DFT results

HSE06 gives ordered Mg0.5Hg0.5O (R-3m) a ΔE_f of -1.52 eV/atom. r²SCAN+rVV10 gives GeSb2S4 (R3m) a ΔE_f of -0.21 eV/atom. r2SCAN gives V2TaC (Cmcm) a ΔE_f of -0.44 eV/atom. r2SCAN predicts that Sb3Te2 (P-3m1) has a ΔE_f of -0.08 eV/atom. r2SCAN predicts that CrNa6F12 (P-1) has a ΔE_f of -2.61 eV/atom. r2SCAN predicts that AgPd4Pr (F-43m) has a ΔE_f of -0.55 eV/atom. r2SCAN predicts that Au3NiY4 (Amm2) has a ΔE_f of -0.80 eV/atom. r²SCANh predicts that Ta3O7F (Cmmm) has a ΔE_f of -3.18 eV/atom. r2SCAN gives MoScO4 (P-1) a ΔE_f of -2.82 eV/atom. r²SCAN+rVV10 gives ordered Cd0.5Zn0.5Te (R3m) a ΔE_f of -0.51 eV/atom. r2SCAN predicts that Tl2Sr4N (I4_1/amd) has a ΔE_f of -0.60 eV/atom. r²SCAN+rVV10 predicts that ordered Mg0.25Hg0.25Cd0.5S (Pmn2_1) has a ΔE_f of -0.85 eV/atom.